{"formula": "Cu3Al", "sg": "I4/mmm", "xc": "WC", "volume [Å³/atom]": 11.9}